Task: estimate the r²SCAN+rVV10 result for the band of the N-C stretch of CH3 bonded to N (mixed with the C-C stretch of CH3 bonded to C; N-C stretch of CH2 bonded to C and N; 5 modes per cell) at the reacting site after the step Hf(NEtMe)4 → Hf(NEtMe)3* + NEtMe* on bare α-quartz SiO2(0001), closed by siloxane bridges (1.4 nm² cell) (remark: the product may have lower forms).
Answer: average interatomic distance in the bonds that stretch 1.470 Å, longitudinal interatomic force constant (Cartesian IFC) of the bond 18.2 eV/Å² and relative contribution of the named vibration to the band 35 %

Q: What does r²SCAN+rVV10 give for tetragonal (P42/nmc) HfO2 with Mg on 6.25% of the cation sites and compensating vacancies on 3.12% of the O sites (clamped to the polar phase's (001) plane at -2% biaxial strain, in its own lowest orientation, one quasi-random Hf30Mg2O62 cell) (remark: not checked against measurements; the tetragonal cell is distorted, and is tetragonal only on average)?
A: The average high-frequency dielectric constant ε∞ is 4.62.

Task: estimate the ωB97M-V/C-PCM//B3LYP-D4 result for the aqueous wet-etch step cleaving the Ti-N bond of TiF3-NH2 with HO2⁻ as an intact O-O-bonded species, TiF3-NH2 representing the oxidised surface of Ti nitride (3 added explicit waters, c(etchant) = 1 mol/L, via initial addition of the new group to the metal) (remark: this method missed its lab check; includes the metal's uptake of water; the metal may hold too few waters).
Answer: reactant-complex free energy at 25 °C, referenced to the free reactants -160.3 kJ/mol, ΔG of TS1 for Ti-O bond formation at 25 °C with respect to the separate reactants -131.3 kJ/mol, relative free energy of the pre-cleavage intermediate carrying a new non-aqua ligand on the metal (25 °C, sum of isolated reactants set to zero) -151.6 kJ/mol, ΔG‡(TS2) with respect to the separated reactants for Ti–N bond scission at 25 °C -128.4 kJ/mol and ΔG(separated reactants → product complex) at 25 °C -185.6 kJ/mol

Q: What does DFT-r2SCAN give for an O atom (bonded to 1 Ga and 2 Zn; to 1 Ga and 3 Zn without the defect; 3.27 Å from the defect) at interstitial H (charge +1; as a hydroxyl; nearest metals Zn at 2.4 Å, Ga at 2.7 Å, Zn at 2.8 Å, Ga at 2.8 Å and Zn at 2.9 Å) in low-density amorphous InGaZnO4 (5.53 g/cm³) (remark: not checked against measurements; a learned potential made the glass; without the cell's charged background, about 0.2 eV higher per unit of positive charge; with the core hole its sign may differ)?
A: The initial-state chemical shift of the O 1s binding energy from its mean in the defect-free film is 0.07 eV and the O 1s binding energy shift in the initial-state approximation, relative to the same atom without the defect is -0.29 eV.

Q: What does PBEsol on HSE06 geometries give for a strontium-for-hafnium substitution neighboring a scandium-for-hafnium substitution (SrHf–ScHf) in hafnium zirconate [#7] (polar orthorhombic phase, Hf and Zr in alternate (001) planes, charge 0, spin 1/2, about C1 symmetry, nucleus: Hf with 7 O at 2.02 to 2.24 Å, 2.1 Å from the atom with the most spin) (remark: a lower, rearranged state exists)?
A: The local spin population from Voronoi analysis is -0.009 electrons.

Q: What does RPBE on r²SCAN+rVV10 geometries give for one Ag atom on free-standing pristine monolayer 1H-MoS2, at 2% biaxial tension (remark: the same calculation in r2SCAN+rVV10 missed its lab check)?
A: The Eb at the lowest-energy site, relative to the free atom (positive = bound) is 0.08 eV.

Task: estimate the r²SCAN ΔSCF on r²SCAN+rVV10 geometries result for a Si atom (in SiH2; bonded to 2 H, and to O and Ge of the surface) of reacted Si2H6 (split into H3OSi (with OH from the slab, on Ge) and H4Si (with no bond to the surface)) on OH/H-terminated Ge(100)-(2×1) (one of each per dimer, all OH on the same side of the dimer row) (adsorption density 0.78 nm⁻²) (remark: not checked against measurements; other products may be lower).
Answer: chemical shift ΔEb of the silicon 2p3/2 binding energy relative to silicon bonded to 3 hydrogen atoms and to silicon in Si2H6 vapour -0.96 eV, Si 2p3/2 chemical shift in the initial-state approximation, referenced to silicon bonded to 3 H and one Si in the free Si2H6 molecule 1.04 eV and ΔBE_final-state(Si 2p3/2) vs. Si bonded to 3 H and Si in Si2H6(g) -2.00 eV

Q: What does DFT-HSE06 give for the C interstitial near the Al2O3/4H-SiC(0001) interface (0.7 Å into the amorphous Al2O3 from interface 1, the Si face, (0001), of 4H-SiC against Al2O3, bonded to 1 C + 3 Si at charge +2, bonded to 4 Si at charge -2) (remark: one site in one model; a metastable level; includes a wider rearrangement of the stack; the defect moves or rebonds away from this site; not converged with the cell's size; this method missed its lab check; includes rebonding)?
A: The fixed-geometry 0 → -1 level above the valence-band edge of 4H-SiC is 3.42 eV, the Franck-Condon relaxation energy in charge state -1 after the vertical transition from 0 is 1.33 eV and the total mass-weighted displacement, 0/-1 is 19.4 amu^½ Å.